Formula	Space group	System	Theory	Remark	Result
Ti3Ni3PtAs4	Cm	-	BEEF-vdW	-	hole effective mass m_h* harmonically averaged over directions 1.327 m_e
Ni2BrCl3	P-1	P-1 order with 50% unlike pairs	DFT (r2SCAN)	doubtful	hole effective mass m_h* harmonically averaged over directions 3.333 m_e
CsAlAsH	P3m1	+1.6% biaxial strain in the (0001) plane	GW (G0W0 from PBE)	-	calculated minimum direct band gap 2.506 eV
Ca2LaNbO6	P21/c	uniaxial [001] strain of +1%	PET-MAD-S 1.6 (machine-learned potential)	-	total energy per atom referenced to zero strain 0.507 meV atom⁻¹; σ_uniaxial (tensile > 0) 1.150 GPa